* β-phase ZrF4(100), ligand transfer F* + AlCl(CH3)2 → CH3* + AlFCl(CH3), which hands CH3 to a top Zr atom (originally bonded to 6 F; already with 1 CH3 in place of as many F), 1.54 nm² supercell: r²SCAN+rVV10 carbon-zirconium distance in the transition-state geometry, for the bond that forms 2.36 Å, aluminum-fluorine distance in the transition-state geometry, for the bond that forms 1.77 Å, aluminum-carbon distance in the transition-state geometry, for the bond that breaks 2.38 Å, fluorine-zirconium distance in the transition-state geometry, for the bond that breaks 2.26 Å, ν_imag of the transition state (lower bound) 135 cm⁻¹